Simulation summary

With r2SCAN+rVV10, we obtain for BaSc2Sb2 in I4/mmm a volume-normalized absorption cross section of a small nanosphere in water (400–700 nm) of 13 μm²/μm³ and a volume-normalized absorption cross section of a small nanosphere in water (700–1350 nm) of 4.9 μm²/μm³. Calculations on BIr in Cmcm with DFT (r2SCAN) yield a volume-normalized absorption cross section of a small nanosphere in water (400–700 nm) of 7.3 μm²/μm³ and a volume-normalized absorption cross section of a small nanosphere in water (700–1350 nm) of 2.9 μm²/μm³. Calculations on Ga4IrRuSc2 in Amm2 with DFT (r2SCAN) yield a volume-normalized absorption cross section of a small nanosphere in water (400–700 nm) of 18 μm²/μm³ and a volume-normalized absorption cross section of a small nanosphere in water (700–1350 nm) of 5.5 μm²/μm³. Calculations on Dy5NiPb3 in P63/mcm with DFT (r2SCAN) yield a volume-normalized absorption cross section of a small nanosphere in water (400–700 nm) of 16 μm²/μm³ and a volume-normalized absorption cross section of a small nanosphere in water (700–1350 nm) of 6.3 μm²/μm³. Calculations on Cu9MgY2 in R-3m with DFT (r2SCAN) yield a volume-normalized absorption cross section of a small nanosphere in water (400–700 nm) of 21 μm²/μm³ and a volume-normalized absorption cross section of a small nanosphere in water (700–1350 nm) of 3.8 μm²/μm³. Calculations on CrMnNbW in F-43m with DFT (r2SCAN) yield a volume-normalized absorption cross section of a small nanosphere in water (400–700 nm) of 8.3 μm²/μm³ and a volume-normalized absorption cross section of a small nanosphere in water (700–1350 nm) of 2.2 μm²/μm³. Calculations on Au3Sn2Sr in C2/m with DFT (r2SCAN) yield a volume-normalized absorption cross section of a small nanosphere in water (400–700 nm) of 15 μm²/μm³ and a volume-normalized absorption cross section of a small nanosphere in water (700–1350 nm) of 4.2 μm²/μm³. Calculations on BaHf3N4 in P63/mmc with DFT (r2SCAN) yield a volume-normalized absorption cross section of a small nanosphere in water (400–700 nm) of 33 μm²/μm³ and a volume-normalized absorption cross section of a small nanosphere in water (700–1350 nm) of 8.0 μm²/μm³.